According to HSE06 hybrid DFT, Sr2STe in P4/mmm has a volume per atom of 32.9 Å^3/atom.
According to HSE06 hybrid DFT, Sn2HgMgP4 in I-4 ([001] axis strained uniaxially by +1.6%) (remark: without LO-TO splitting) has a highest optical phonon frequency at Γ of 366 cm-1.
According to PET-OMAD-S (machine-learned potential), InGeTe2 in R-3m (-1.5% biaxial strain in the (0001) plane) has a volume per atom of 26.9 Å^3/atom.
According to rSCAN, Zr3Pt2 in P-3m1 has a calculated bandgap of 0.00 eV.
According to vdW-DF3-opt2, In2PbGeTe2 in Cm (+3% biaxial strain in the (001) plane) has a strain-induced change in total energy of 10.35 meV atom⁻¹ and a ⟨σ∥⟩ (tension positive) of 1.667 GPa.
At the LAK level, WInAlO6 in P312 shows an electron band mass of 1.17 mₑ.
At the DFT (PBEsol) level, antiperovskite SnCa3O in Pm-3m (+1.5% biaxial strain parallel to (111), zero out-of-plane strain) shows a strain-induced change in total energy of 4.591 meV atom⁻¹ and a ⟨σ∥⟩ (tension positive) of 2.179 GPa.
According to RPA@r²SCAN, MgHfRhGa in F-43m has an E_f of -0.51 eV per atom.
According to r²SCAN+SOC, LaGa2Sb in P4/mmm (remark: doubtful) has an average Fermi velocity of 6.117 10⁵ m/s.
At the r²SCAN+D3(BJ) level, Nb2PdS4Se2 in C2/m (remark: without LO-TO splitting) shows a highest optical phonon frequency at Γ of 381 cm-1.
According to r2SCAN meta-GGA, Hg4Na4TeSe3 in Cm has a volumetric mass density of 5.832 g/cm³, an average nearest-neighbor distance ⟨dNN⟩ of 2.660 Å, an a-axis length of 18.70 Å, a lattice parameter b of 5.468 Å, a unit-cell edge length c of 7.510 Å and a β angle of the conventional unit cell of 111.0 deg.
According to r2SCAN meta-GGA, Si3Ge3N8 in Cc has a mean electronic dielectric constant ε∞ of 4.383 and a zero-frequency electronic refractive index (directional average) of 2.094.
At the r2SCAN meta-GGA level, InAl3AsBi3 in R3m shows an E_f of -0.10 eV per atom.
According to DFT (PBEsol), V5TiC4N2 in C2 (remark: doubtful: it relaxed to a cell whose proportions differ from the given one's by over 8%) has an average DOS within approximately ±0.4 eV of the Fermi level of 0.565 states/eV per atom, a Hill-averaged shear modulus GH of 211.6 GPa, an aggregate Young's modulus Y (VRH) of 518.8 GPa, an ω_max(Γ) of the simulation cell of 727.5 cm-1, a formation energy referenced to the Immm phases of Ti3C2N and V3C2N of 2.679 meV atom⁻¹ and a Poisson's ratio (Voigt–Reuss–Hill average) of 0.226.
According to r2SCAN meta-GGA, GaIn2As2Sb in Cm (remark: without LO-TO splitting) has a highest optical phonon frequency at Γ of 245 cm-1.
According to r2SCAN meta-GGA, Ga2Se5 in I4/m has a mean electronic dielectric constant ε∞ of 9.169 and a zero-frequency electronic refractive index (directional average) of 3.028.